- wurtzite ZnSe(10$\bar{1}$0), t$_{film}$ = 6.9 Å: PBE+D3(BJ) surface energy 0.55 J/m2; vs measured: ZnSe (F-43m): surface energy = 0.6 J/m² ((110) face, fracture energy, fracture experiments)
- GaAlS$_{3}$(001) [C2/m], t$_{film}$ = 13.8 Å: PBE surface energy 0.57 J/m2
- β-Zn$_{2}$V$_{2}$O$_{7}$(110) [C2/m], t$_{film}$ = 5.0 Å: PBEsol surface energy 0.43 J/m2
- Co$_{2}$NiSi$_{6}$(100) [I4/mmm], t$_{film}$ = 3.8 Å: LDA (remark: doubtful: it includes the strain energy of another functional's geometry) surface energy 1.94 J/m2
- PdNiSi$_{2}$(100) [Pmn2$_{1}$], t$_{film}$ = 8.5 Å: PBE (remark: doubtful: it includes the strain energy of another functional's geometry) surface energy 1.69 J/m2
- rhombohedral Bi [R-3m], (11-20) surface, 6.9 Å film: WC surface energy 0.52 J/m2; vs measured: Bi (phase not stated): mean surface energy = 0.501 J/m² (509 to 518 K)
- PtSb$_{2}$(10$\bar{1}$0) [P$\bar{3}$m1], t$_{film}$ = 10.4 Å: PBE surface energy 0.63 J/m2
- Sc2GeHfO7 [Cm], (010) surface, 4.4 Å film: PBEsol surface energy 1.29 J/m2
- t-HfO$_{2}$(100), t$_{film}$ = 3.5 Å: SevenNet-0 (machine-learned potential) surface energy 0.89 J/m2
- wurtzite AlAs(10$\bar{1}$0) [P6$_{3}$mc], t$_{film}$ = 6.9 Å: PBE (remark: doubtful: it includes the strain energy of another functional's geometry) surface energy 0.66 J/m2
- Ti2PtPdSi2 [Pmn21], (100) surface, 5.7 Å film: RPBE (remark: doubtful: it includes the strain energy of another functional's geometry) surface energy 2.01 J/m2
- hcp Hf(10$\bar{1}$0) [P6$_{3}$/mmc], t$_{film}$ = 5.5 Å: MACE-MPA-0 (machine-learned potential) surface energy 1.79 J/m2
- Cd$_{2}$PCl(11$\bar{2}$0) [P3m1], t$_{film}$ = 4.3 Å: PET-MAD-S 1.6+D3(BJ) (machine-learned potential) surface energy 0.31 J/m2
- Zn2SeTe [P3m1], (11-20) surface, 4.1 Å film: PBEsol surface energy 0.26 J/m2
- ReRu [R-3m], (10-10) surface, 4.7 Å film: PBEsol surface energy 3.25 J/m2
- TaRu$_{2}$Al(110) [P4/mmm], t$_{film}$ = 4.4 Å: PBE surface energy 2.35 J/m2
- NiBi$_{2}$(001) [C2/m], t$_{film}$ = 10.9 Å: PBEsol (remark: doubtful: it includes the strain energy of another functional's geometry) surface energy 0.36 J/m2
- theta-Al2O3 [C2/m], (100) surface, 5.7 Å film: PBEsol surface energy 0.72 J/m2; vs measured: Al2O3 (phase not stated): mean surface energy = 0.905 J/m² (polycrystal)
- ZrNb2 [Fmmm], (010) surface, 19.7 Å film: revPBE (remark: doubtful: it includes the strain energy of another functional's geometry) surface energy 1.73 J/m2
- Mn2AlB2 MAB phase [Cmmm], (100) surface, 8.6 Å film: SevenNet-0 (machine-learned potential) surface energy 2.51 J/m2
- AgCrS$_{2}$(11$\bar{2}$0) [R3m], t$_{film}$ = 3.5 Å: PBE surface energy 0.39 J/m2
- CrTe(001) [Fm$\bar{3}$m], t$_{film}$ = 14.3 Å: BLYP (remark: doubtful: it includes the strain energy of another functional's geometry) surface energy 0.11 J/m2
- CaMgSi [P-6m2], (11-20) surface, 11.4 Å film: PBEsol surface energy 0.97 J/m2
- PtCuAl4 [P4/mmm], (101) surface, 13.4 Å film: PBE (remark: doubtful: it includes the strain energy of another functional's geometry) surface energy 1.21 J/m2
- HfTiO$_{4}$(001) [P2/c], t$_{film}$ = 10.1 Å: PBEsol surface energy 1.20 J/m2
- rutile VO$_{2}$(100) [P4$_{2}$/mnm], t$_{film}$ = 6.9 Å: PBEsol (remark: doubtful: it includes the strain energy of another functional's geometry) surface energy 0.89 J/m2
- TaPbSe2 [P-6m2], (11-20) surface, 6.8 Å film: LDA surface energy 1.08 J/m2
- half-Heusler TiCoSb(110), t$_{film}$ = 6.2 Å: PBE surface energy 1.76 J/m2
- CoNiAl2 [P4/mmm], (110) surface, 6.1 Å film: LDA (remark: doubtful: it includes the strain energy of another functional's geometry) surface energy 2.32 J/m2
- BaNCSCl(010) [P2$_{1}$/m], t$_{film}$ = 9.3 Å: PBE surface energy 0.22 J/m2
- CoCuAl2 [Pmn21], (100) surface, 6.2 Å film: EAM (force field) surface energy 1.31 J/m2
- ZrVSe$_{4}$(010) [Pc], t$_{film}$ = 12.6 Å: MACE-MPA-0 (machine-learned potential) surface energy 0.57 J/m2